Simulation summary

Mo2SeTe3 (P3m1), -2% uniaxial strain along [0001]; rev-vdW-DF2; cell length a: 3.482 Å; c: 13.52 Å; ρ: 7.650 g cm⁻³; average distance from each atom to its closest neighbor: 2.670 Å; shortest Se–neighbor distance in the first coordination shell: 2.568 Å; longest Se–neighbour distance in the first coordination sphere: 2.568 Å